First-principles data

Task: estimate the r²SCAN+SOC result for FeRh2Pt5 (Fmmm).
Answer: magnetocrystalline anisotropy constant 0.98 MJ/m³, anisotropy energy E_ani 0.72 meV per magnetic atom, anisotropy field Ba 3.4 T, magnetic hardness parameter κ 1.55 and upper limit of the energy product 103 kJ/m³

Task: estimate the r²SCAN+SOC result for C30H26MnN4O4S2 (P-1).
Answer: magnetocrystalline anisotropy constant 0.0051 MJ/m³

Q: What does r²SCAN+SOC give for NbVPt6 (P4/mmm)?
A: The magnetocrystalline anisotropy constant is -0.54 MJ/m³ and the anisotropy energy E_ani is -0.42 meV per magnetic atom.

Task: estimate the r²SCAN+SOC result for MnPt2Cu5 (Pbam).
Answer: magnetocrystalline anisotropy constant 0.39 MJ/m³ and anisotropy energy E_ani 0.25 meV per magnetic atom

Q: What does r²SCAN+SOC give for Rh3B (Cmcm)?
A: The magnetocrystalline anisotropy constant is 0.085 MJ/m³ and the anisotropy energy E_ani is 0.0085 meV per magnetic atom.

Q: What does r²SCAN+SOC give for MnFeAl (P4/nmm)?
A: The magnetocrystalline anisotropy constant is -0.95 MJ/m³ and the anisotropy energy E_ani is -0.12 meV per magnetic atom.

Task: estimate the r²SCAN+SOC result for Zr2Co3Ru (P63/mmc).
Answer: magnetocrystalline anisotropy constant -0.58 MJ/m³ and anisotropy energy E_ani -0.11 meV per magnetic atom

Task: estimate the r²SCAN+SOC result for Ta2FeCo (Amm2).
Answer: magnetocrystalline anisotropy constant 0.59 MJ/m³ and anisotropy energy E_ani 0.10 meV per magnetic atom

Task: estimate the r²SCAN+SOC result for FeNi8Si2 (Immm).
Answer: magnetocrystalline anisotropy constant 0.020 MJ/m³ and anisotropy energy E_ani 0.015 meV per magnetic atom

Task: estimate the r²SCAN+SOC result for Hf6CrRu5 (Immm).
Answer: magnetocrystalline anisotropy constant 0.44 MJ/m³ and anisotropy energy E_ani 0.56 meV per magnetic atom

Task: estimate the r²SCAN+SOC result for SrCoCuGe2 (I-4m2).
Answer: magnetocrystalline anisotropy constant 0.16 MJ/m³ and anisotropy energy E_ani 0.090 meV per magnetic atom

Q: What does r²SCAN+SOC give for K2EuBe2F8 (R-3m)?
A: The magnetocrystalline anisotropy constant is 0.10 MJ/m³ and the anisotropy energy E_ani is 0.11 meV per magnetic atom.

Q: What does r²SCAN+SOC give for FeCoAlGe (P4mm)?
A: The magnetocrystalline anisotropy constant is 0.076 MJ/m³ and the anisotropy energy E_ani is 0.022 meV per magnetic atom.

Q: What does r²SCAN+SOC give for FeRhCu (I4mm)?
A: The magnetocrystalline anisotropy constant is 0.20 MJ/m³, the anisotropy energy E_ani is 0.047 meV per magnetic atom, the anisotropy field Ba is 0.40 T, the magnetic hardness parameter κ is 0.41 and the upper limit of the energy product is 263 kJ/m³.

Task: estimate the r²SCAN+SOC result for FeCoAl2 (P4/mmm).
Answer: magnetocrystalline anisotropy constant -0.066 MJ/m³ and anisotropy energy E_ani -0.0098 meV per magnetic atom

Task: estimate the r²SCAN+SOC result for LaZnFeTiO6 (Pc).
Answer: magnetocrystalline anisotropy constant 0.060 MJ/m³ and anisotropy energy E_ani 0.045 meV per magnetic atom

Q: What does r²SCAN+SOC give for Y2Mn3FeGe4 (P-4m2)?
A: The magnetocrystalline anisotropy constant is 0.19 MJ/m³, the anisotropy energy E_ani is 0.051 meV per magnetic atom, the anisotropy field Ba is 1.2 T, the magnetic hardness parameter κ is 1.29 and the upper limit of the energy product is 28 kJ/m³.

Q: What does r²SCAN+SOC give for CrCoPt2 (P4/mmm)?
A: The magnetocrystalline anisotropy constant is 0.27 MJ/m³ and the anisotropy energy E_ani is 0.047 meV per magnetic atom.

Q: What does r²SCAN+SOC give for CrFe2Rh3 (Cmmm)?
A: The magnetocrystalline anisotropy constant is 0.30 MJ/m³, the anisotropy energy E_ani is 0.050 meV per magnetic atom, the anisotropy field Ba is 0.57 T, the magnetic hardness parameter κ is 0.47 and the upper limit of the energy product is 330 kJ/m³.

Task: estimate the r²SCAN+SOC result for Co2Ni9Pd (P4/mmm).
Answer: magnetocrystalline anisotropy constant -1.23 MJ/m³ and anisotropy energy E_ani -0.092 meV per magnetic atom

Q: What does r²SCAN+SOC give for MoCoP (P-62m)?
A: The magnetocrystalline anisotropy constant is -0.051 MJ/m³ and the anisotropy energy E_ani is -0.011 meV per magnetic atom.

Task: estimate the r²SCAN+SOC result for TiNbPt6 (P4/mmm).
Answer: magnetocrystalline anisotropy constant -0.10 MJ/m³ and anisotropy energy E_ani -0.038 meV per magnetic atom

Task: estimate the r²SCAN+SOC result for TiTaMoCo (P4mm).
Answer: magnetocrystalline anisotropy constant 0.60 MJ/m³ and anisotropy energy E_ani 0.23 meV per magnetic atom

Task: estimate the r²SCAN+SOC result for V6CrNi (Cmmm).
Answer: magnetocrystalline anisotropy constant 0.10 MJ/m³, anisotropy energy E_ani 0.064 meV per magnetic atom and spin magnetization 0.05 T